First-principles data

[rVV10] Sn2Ti2ZrS10 (space group P3m1), P_S center (site 6 of 10), 1-in-30 replacement (remark: doubtful): total spin moment per cell = 0.999 μ_B, highest spin magnetic moment among all atomic sites = 0.234 μ_B
[hybrid DFT (HSE06)] SrHOBr (space group P63mc), Cl substituting for O, 1 in 8: calculated largest spacing between adjacent energy levels near the Fermi level = 3.221 eV, calculated highest occupied to lowest unoccupied eigenvalue gap = 3.221 eV, total spin moment per cell = 1 μ_B
[DFT (PBEsol)] Zn2Ca2Sr (space group P4/mbm): DOS near EF (about ±0.4 eV) = 0.801 states/eV per atom
[hybrid DFT (HSE06)] Ti2Ni3Cu (space group P-3m1), (11-20) surface, 4.1 Å film: work function Φ = 4.1 eV
[DFT (r2SCAN)] SnGe4SSe4 (space group R3m), (11-20) slab, 7.9 Å thin film: electron affinity (EA) = 4.0 eV
[MACE-MPA-0 (machine-learned potential)] beta-lutetium pyrosilicate, Hf_Lu center, 1-in-6 replacement: energy of substitution = 0.9 eV
[DFT (r2SCAN)] AuSb (space group Pnma), (010) slab, 7.6 Å thin film: work function Φ = 4.6 eV
[hybrid DFT (HSE06)] AgPd3Ca2 (space group R-3m): DOS near EF (about ±0.4 eV) = 0.312 states/eV per atom
[r2SCAN+D3(BJ)] GaIn3Se4 (space group P3m1): heat of formation = -0.6 eV/atom
[Stillinger-Weber (force field)] Zn3CdSe2Te2 (space group R3m), (11-20) slab, 10.5 Å thin film: surface energy per unit area = 0.8 J m-2
[r2SCAN+D3(BJ)] TaW3S4Se4 (space group Pm), Bi substituting for W (site 3 of 3), 1 in 6: cell length a = 5.847 angstrom, b-axis lattice constant = 3.379 angstrom, c-axis lattice parameter = 12.61 angstrom, average bond length at the dopant site (6 nearest neighbors) = 2.693 angstrom, relative change in volume per atom = 5.428 %
[hybrid DFT (HSE06)] Ge4SSe3 (space group P21), Sb_Se center (site 1 of 3), 1-in-12 replacement (remark: doubtful: it includes the strain energy of another functional's geometry): energy of substitution = 1.7 eV
[HISS] FeCo3 (space group R-3m), (11-20) surface, 4.9 Å film: magnetic moment per atom = 2.2 μ_B/atom
[SCAN0] GaAlY2O6 (space group P21/c) (remark: doubtful: it includes the strain energy of another functional's geometry): mixing enthalpy with respect to Pnma YGaO3 and Pnma YAlO3 = 3.836 meV/atom
[DFT (r2SCAN)] PtTl2Cl5Br (space group I4mm), (100) slab, 6.9 Å thin film: electron affinity (EA) = 5.2 eV
[hybrid DFT (HSE06)] FeCr2S4 (iron chromium sulfide) (space group C2/m), (001) slab, 15.3 Å thin film (remark: doubtful: the result may have an error that comes from the set-up or the analysis): work function Φ = 5.6 eV